Compound, Symmetry, Method, ⟨ρλ⟩ (orientational average) [10⁻¹⁶ Ω m²], Basal-plane resistivity scaling figure of merit (ρ_0λ) [10⁻¹⁶ Ω m²], c-axis resistivity scaling figure of merit (ρ_0λ) [10⁻¹⁶ Ω m²], Poisson's ratio from the Hill-averaged bulk and shear moduli, Longitudinal wave speed c_L in a polycrystal [km/s], Transverse wave speed c_T in a polycrystalline solid [km/s]
PtRhAl2, I4/mmm, PBEsol, 11.23, 17.83, 6.457, 0.318, 5.522, 2.855